First-principles data

Na2ZnPd2O6 (C2/m); DFT (r2SCAN); valence-band separation E_v1 − E_v2: 0.11 eV
orthorhombic Al9Rh2Sc3 (No. 71); DFT (r2SCAN); CIE L*: 78; a* (CIELAB colour): -1; CIELAB b*: 3; C*_ab: 3
cubic CuIrRhSi (No. 216); DFT (r2SCAN); shortest Ir–Cu distance: 2.54 Å; shortest Rh–Cu distance: 2.54 Å; shortest Rh–Si distance: 2.54 Å
cubic Al2IrLi (No. 225); DFT (r2SCAN); N_5d(E_F) of Ir in states/(eV·Ir atom): 0.47; N_3p(E_F) of Al in states/(eV·Al atom): 0.40